crystal, space group, theory, remark, formation energy from the elements [eV/atom]
TaPt2 intermetallic, "Immm, #71", HSE06 hybrid DFT, doubtful: it includes the strain energy of another functional's geometry, -0.90
K4H3F, "I4/mmm, #139", DFT (PBEsol), -, -0.84
HfIrCoIn intermetallic, "F-43m, #216", SevenNet-l3i5 (machine-learned potential), -, -0.47
Mg4PdAu2 intermetallic, "R-3m, #166", r2SCAN meta-GGA, -, -0.62
La3AlGa4SnO14, "P3, #143", r2SCAN meta-GGA, -, -2.82
MgZn3Ge2O8, R-3m, DFT (PBEsol), -, -1.81
Ti2NiAl3 intermetallic, "P6_3/mmc, #194", r2SCAN meta-GGA, doubtful, -0.55
Rb6Te5Se, "P31m, #157", DFT (PBEsol), -, -0.83
IrNi7GeSi7, "Pm, #6", DFT-LDA, doubtful: it includes the strain energy of another functional's geometry, -0.59
CoGa2Al6 intermetallic, "Immm, #71", DFT-LDA, doubtful: it includes the strain energy of another functional's geometry, -0.19
TiIrZnGa intermetallic, "F-43m, #216", r2SCAN+SOC, doubtful: it includes the strain energy of another functional's geometry, -0.57
yttrium cobalt silicide (YCo2Si2), "I4/mmm, #139", DFT (PBEsol), -, -0.90